crystal; symmetry; case; method; result
CuFeF₆; P2₁/c; -; r²SCAN+U; "density 3.97 g/cm³; energy above competing phases -1 meV/atom"
RbXeF₇; Cm; -; r²SCAN; "density 3.85 g/cm³; cohesive energy 2.04 eV/atom"
Fr2KMnO4; P21/m; -; r²SCAN+U; "density 5.65 g/cm³; energy above competing phases -33 meV/atom"
LuIr3B2; P6/mmm; no spin; r²SCAN; "density 16.25 g/cm³; cohesive energy 7.08 eV/atom; states at Fermi level 0.28 per eV per atom"